Calculated properties

| Compound | Space group | Case | Theory | Remark | Result |
|---|---|---|---|---|---|
| MnAsSeS3 | P-1 | - | r²SCAN+rVV10 | - | density of states within about 0.4 eV of the Fermi level 0.214 states/eV per atom; spin polarisation near the Fermi level 7.34 %; largest spin moment on one atom 2.934 μB; energy of mixing from MnAsSe4 and MnAsS4 in the C2/m structure 8.425 meV/atom |
| TiTa2VSi8 | C2 | neutral antisite titanium on the silicon sublattice (next to 2 Si, 4 Ta and 2 V), 36-atom supercell | DFT (PBEsol) | - | density of states within about 0.4 eV of the Fermi level 0.471 states/eV per atom |
| BaCu2Sb2 | P4/nmm | neutral antimony-site vacancy (4-fold site), 30-atom supercell | optB88-vdW | - | density of states within about 0.4 eV of the Fermi level 0.324 states/eV per atom |
| Y2Rh5As2 | P4/mmm | substitutional nickel on the rhodium site (14-fold site), site fraction 1/20 | N12 | - | density of states within about 0.4 eV of the Fermi level 0.547 states/eV per atom |
| La2Pt4Al3Sn | P-4m2 | - | HSE06 hybrid DFT | - | density of states within about 0.4 eV of the Fermi level 0.468 states/eV per atom |
| Ti4Ru5Al | P4/mmm | substitutional hafnium on the titanium site (14-fold site), doped with 25% hafnium | r²SCAN+SOC | - | density of states within about 0.4 eV of the Fermi level 0.264 states/eV per atom |
| Mg3NiIn3Ge2 | P31m | neutral antisite germanium on the magnesium sublattice, 27-atom supercell | HSE06 hybrid DFT | - | density of states within about 0.4 eV of the Fermi level 0.233 states/eV per atom |
| Ti5V3Al2N6 | P3m1 | substitutional hafnium on the titanium site (site 3 of 5), doped with 5% hafnium | r2SCAN meta-GGA | - | density of states within about 0.4 eV of the Fermi level 0.511 states/eV per atom |
| Zr3TiSeTe7 | P3m1 | neutral antisite titanium on the tellurium sublattice (site 6 of 7), 36-atom supercell | rVV10 | - | density of states within about 0.4 eV of the Fermi level 0.677 states/eV per atom |
| Cu5Sn | F-43m | Zn substituting for Sn, 1 in 4 | vdW-DF3-opt2 | - | density of states within about 0.4 eV of the Fermi level 0.380 states/eV per atom |
| Pd2AgZn | P4/mmm | - | r2SCAN meta-GGA | - | density of states within about 0.4 eV of the Fermi level 0.237 states/eV per atom |
| Ta4AlSi | I422 | - | HSE06 hybrid DFT | - | density of states within about 0.4 eV of the Fermi level 0.454 states/eV per atom |
| ScTiNi | P-62m | Hf substituting for Ti, 1 in 9 | AM05 | - | density of states within about 0.4 eV of the Fermi level 0.904 states/eV per atom |
| Ti5Rh | P4/mmm | substitutional vanadium on the titanium site (next to 1 Rh and 12 Ti), site fraction 1/20 | MS-PBEl | - | density of states within about 0.4 eV of the Fermi level 1.202 states/eV per atom |
| Ca2Ni12P7 | P-6 | S substituting for P (9-fold site), 1 in 14 | DFT (PBEsol) | doubtful: the average over energy may be far from the value at the Fermi level itself, and can even change the other way | density of states within about 0.4 eV of the Fermi level 0.550 states/eV per atom |
| Sc3NiGa3Ge2 | P31m | - | r²SCAN+rVV10 | - | density of states within about 0.4 eV of the Fermi level 0.455 states/eV per atom |
| La2NiZn3 | Pmm2 | substitutional gallium on the zinc site (next to 1 Ni and 2 Zn), site fraction 1/12 | r2SCAN meta-GGA | - | density of states within about 0.4 eV of the Fermi level 0.811 states/eV per atom |
| La3Rh2Pt7 | C2/m | neutral Rh interstitial, 36-atom cell | r2SCAN meta-GGA | - | density of states within about 0.4 eV of the Fermi level 0.639 states/eV per atom |
| PtGaAl4 | Fddd | neutral Al-on-Ga antisite, 24-atom cell | HSE06 hybrid DFT | - | density of states within about 0.4 eV of the Fermi level 0.218 states/eV per atom |
| ZrGaAl2 | P4/mmm | - | rSCAN | - | density of states within about 0.4 eV of the Fermi level 0.420 states/eV per atom |
| CaAu4Al8Si | P4mm | - | r2SCAN meta-GGA | - | density of states within about 0.4 eV of the Fermi level 0.258 states/eV per atom |
| Ag4Cu | I4/mmm | - | BEEF-vdW | - | density of states within about 0.4 eV of the Fermi level 0.275 states/eV per atom |
| Ag2ZnAsS4 | I-4 | neutral silver-site vacancy (site 1 of 2), 32-atom supercell | v2-sregTM | - | density of states within about 0.4 eV of the Fermi level 0.311 states/eV per atom |
| Sr2Ni3 | Cmce | (110) surface, 6.7 Å film | rev-vdW-DF2 | - | density of states within about 0.4 eV of the Fermi level 1.185 states/eV per atom |